First-principles data

pyrite-type MgSe2 in Pa-3; DFT-HSE06; calculated least direct gap 2.83 eV
SrCuGa in P2_13, (100) face; DFT-r2SCAN; surface energy 0.91 J/m2
BeGeP2 in Pna2_1; DFT-HSE06; calculated band gap 1.45 eV
Rh4Pd2Pt in R3m, (0001) face; DFT-r2SCAN; surface energy 1.45 J/m2